Simulation summary

Calculations on MnCu4Hg5 (P4/mmm) (+1.2% biaxial strain in the (001) plane) with DFT-PBEsol yield a density of states within about 0.2 eV of the Fermi energy of 0.366 states/eV per atom, a spin polarization near the Fermi level of -24.94 %, a largest on-site spin moment of 3.690 μ_B and a mean in-plane stress (negative in compression) of 0.446 GPa.

Calculations on Rh₃ReAs₄ (Pm) (+1% (001) biaxial strain) with MS-B86bl yield a density of states within about 0.2 eV of the Fermi energy of 0.549 states/eV per atom.

Calculations on Lu₂CuO₄ (I4/mmm) with DFT-PBEsol yield a density of states within about 0.2 eV of the Fermi energy of 0.095 states/eV per atom.

With DFT (LDA), we obtain for Rh (Fm-3m) (+2.4% uniaxial strain along [111]) a density of states within about 0.2 eV of the Fermi energy of 1.284 states/eV per atom, an average Fermi velocity of 6.156 10⁵ m/s, an elastic strain energy of 12.82 meV per atom and a σ (uniaxial, tension positive) of 12.32 GPa.